HSE predicts that a sulfur-on-oxygen substitution in monoclinic Ga₂O₃ (charge +1, spin 1/2, on the O site with 3 Ga at a mean 1.91 Å, about C1 symmetry, nucleus: O with 4 Ga at 1.89 to 2.12 Å, 2.92 Å from the atom with the most spin) (remark: this charge is never the stable one) has a Fermi contact hyperfine coupling a_iso of ¹⁷O of -11.7 MHz, an anisotropic part b of the ¹⁷O hyperfine interaction (A∥ = a_iso + 2b) of -4.56 MHz, a ¹⁷O C_Q of -2.10 MHz, an electric field gradient asymmetry parameter of 0.39, a Voronoi atomic spin population ρ of 0.026 electrons and a s-projected spin magnetization within the atom's PAW sphere of 0.002 electrons.
DD-PBE0 on HSE06 geometries predicts that a cobalt-on-aluminum substitution in α-Al₂O₃ (charge -2, spin 1, about C3 symmetry, nucleus: O with 3 Al at 1.77 to 1.87 Å and 1 Co at 2.04 Å, 2.04 Å from the atom with the most spin, mean of 3 alike) has a Fermi contact hyperfine coupling a_iso of ¹⁷O of -12.9 MHz, an anisotropic part b of the ¹⁷O hyperfine interaction (A∥ = a_iso + 2b) of -2.44 MHz, a ¹⁷O C_Q of 2.28 MHz and a Voronoi atomic spin population ρ of 0.013 electrons.
DD-PBE0 on HSE06 geometries gives the complex formed by a hafnium-on-zirconium substitution and a titanium-on-zirconium substitution in monoclinic ZrO₂ (space group P2₁/c) (charge -2, spin 1, about C1 symmetry, nucleus: O with 2 Zr at 1.98 to 2.08 Å and 1 Ti at 2.15 Å, 2.15 Å from the atom with the most spin) a Fermi contact hyperfine coupling a_iso of ¹⁷O of 1.32 MHz, an anisotropic part b of the ¹⁷O hyperfine interaction (A∥ = a_iso + 2b) of 0.47 MHz, a ¹⁷O C_Q of 0.34 MHz and a Voronoi atomic spin population ρ of 0.019 electrons.
DD-PBE0 on HSE06 geometries predicts that the complex formed by a nitrogen-on-oxygen substitution and an yttrium-on-hafnium substitution in ordered Hf₀.₅Zr₀.₅O₂ (space group Pc) (polar orthorhombic phase, Hf and Zr in alternate (001) planes, charge +3, spin 1/2, on the O site with 2 Hf and 1 Zr at a mean 2.11 Å, about C1 symmetry, nucleus: O with 1 N at 1.35 Å, 1 Hf at 2.23 Å, 1 Zr at 2.34 Å and 1 Y at 2.45 Å, 1.35 Å from the atom with the most spin) has a Fermi contact hyperfine coupling a_iso of ¹⁷O of -16.1 MHz, an anisotropic part b of the ¹⁷O hyperfine interaction (A∥ = a_iso + 2b) of -24.0 MHz, a ¹⁷O C_Q of -12.2 MHz and a Voronoi atomic spin population ρ of 0.130 electrons.
DD-PBE0 on HSE06 geometries gives Zr on Si's site next to interstitial Li in alpha-quartz SiO2 (space group P3221) (charge 0, spin 1/2, about C2 symmetry, nucleus: O with 1 Si at 1.59 Å and 1 Zr at 1.95 Å, 1.95 Å from the atom with the most spin, mean of 2 alike) a Fermi contact hyperfine coupling a_iso of ¹⁷O of 6.10 MHz, an anisotropic part b of the ¹⁷O hyperfine interaction (A∥ = a_iso + 2b) of -1.40 MHz, a ¹⁷O C_Q of -2.57 MHz and a Voronoi atomic spin population ρ of 0.029 electrons.
DD-PBE0 on HSE06 geometries predicts that the complex formed by a tin-on-hafnium substitution and a tungsten-on-hafnium substitution in monoclinic HfO₂ (charge -1, spin 1/2, about C1 symmetry, nucleus: O with 3 Hf at 2.12 to 2.19 Å and 1 Sn at 2.33 Å, 5.57 Å from the atom with the most spin) (remark: this charge is never the stable one; may be spin-contaminated) has a Fermi contact hyperfine coupling a_iso of ¹⁷O of 94.6 MHz, an anisotropic part b of the ¹⁷O hyperfine interaction (A∥ = a_iso + 2b) of 10.8 MHz, a ¹⁷O C_Q of -0.76 MHz and a Voronoi atomic spin population ρ of -0.086 electrons.
DD-PBE0 on HSE06 geometries predicts that a palladium-on-magnesium substitution in rock-salt MgO (charge -1, spin 1/2, about D4h symmetry, nucleus: O with 5 Mg at 1.92 to 2.08 Å and 1 Pd at 2.38 Å, 2.38 Å from the atom with the most spin, mean of 2 alike) has a Fermi contact hyperfine coupling a_iso of ¹⁷O of 7.93 MHz, an anisotropic part b of the ¹⁷O hyperfine interaction (A∥ = a_iso + 2b) of 0.06 MHz, a ¹⁷O C_Q of 0.76 MHz and a Voronoi atomic spin population ρ of -0.008 electrons.
HSE gives the complex formed by an aluminum-on-silicon substitution and the hydrogen interstitial in zircon-type ZrSiO₄ (charge -1, spin 1/2, about C1 symmetry, nucleus: O with 1 Si at 1.60 Å and 2 Zr at 2.19 to 2.20 Å, 2.19 Å from the atom with the most spin) (remark: this charge is never the stable one) a Fermi contact hyperfine coupling a_iso of ¹⁷O of 5.51 MHz, an anisotropic part b of the ¹⁷O hyperfine interaction (A∥ = a_iso + 2b) of -2.10 MHz, a Voronoi atomic spin population ρ of 0.046 electrons, a s-projected spin magnetization within the atom's PAW sphere of -0.001 electrons and a p contribution to the site's PAW-sphere spin magnetisation of 0.003 electrons.
r2SCAN on HSE06 geometries predicts that an osmium-on-titanium substitution in antiferrodistortive SrTiO₃ (charge +1, spin 3/2, about C1 symmetry, nucleus: O with 1 Os at 1.93 Å, 1 Ti at 2.05 Å and 2 Sr at 2.66 to 2.76 Å, 1.93 Å from the atom with the most spin, mean of 2 alike) (remark: some of the distortion may be the host's own; in a test radical the isotropic part was over 25% off the all-electron value) has a Fermi contact hyperfine coupling a_iso of ¹⁷O of -6.29 MHz and an anisotropic part b of the ¹⁷O hyperfine interaction (A∥ = a_iso + 2b) of 4.02 MHz.
DD-PBE0 on HSE06 geometries gives an osmium-on-titanium substitution in rutile TiO₂ (space group P4₂/mnm) (charge +3, spin 1/2, about D2h symmetry, nucleus: O with 3 Ti at 1.85 to 2.00 Å, 4.61 Å from the atom with the most spin, mean of 4 alike) a Fermi contact hyperfine coupling a_iso of ¹⁷O of -1.13 MHz, an anisotropic part b of the ¹⁷O hyperfine interaction (A∥ = a_iso + 2b) of -0.58 MHz, a ¹⁷O C_Q of 1.47 MHz and a Voronoi atomic spin population ρ of 0.003 electrons.
r2SCAN on HSE06 geometries predicts that the complex formed by a zirconium-on-yttrium substitution and an yttrium vacancy in cubic Y₂O₃ (charge -1, spin 1/2, on the Y site with 6 O at a mean 2.28 Å and the Y site with 6 O at a mean 2.28 Å, about C1 symmetry, nucleus: O with 4 Y at 2.26 to 2.37 Å, 2.76 Å from the atom with the most spin) (remark: this charge is never the stable one; in a test radical the isotropic part was over 25% off the all-electron value) has a Fermi contact hyperfine coupling a_iso of ¹⁷O of -9.69 MHz and an anisotropic part b of the ¹⁷O hyperfine interaction (A∥ = a_iso + 2b) of -10.8 MHz.
PBEsol on HSE06 geometries gives a rhenium-on-gallium substitution in InGaZnO₄ (space group P2/m) (Ga and Zn ordered in rows, charge +1, spin 3/2, about C1 symmetry, nucleus: O with 1 Re at 1.93 Å and 2 Zn at 1.98 to 2.07 Å, 1.93 Å from the atom with the most spin) a Fermi contact hyperfine coupling a_iso of ¹⁷O of -10.6 MHz, an anisotropic part b of the ¹⁷O hyperfine interaction (A∥ = a_iso + 2b) of 4.46 MHz, a ¹⁷O C_Q of -4.02 MHz and a Voronoi atomic spin population ρ of 0.153 electrons.